{"compound": "amorphous InGaZnO4 of low density (5.53 g/cm³)", "system": "O atom (bonded to 2 In and 2 Zn; 3.59 Å from the defect) at interstitial H (charge +1; as a hydroxyl; nearest metals Zn at 2.3 Å, Ga at 2.5 Å, In at 2.6 Å, Zn at 2.8 Å and In at 2.9 Å)", "method": "HSE06 on r²SCAN geometries", "remark": "such values missed their lab check; a learned potential made the glass", "oxygen-17 quadrupolar coupling C_Q [MHz]": 3.72}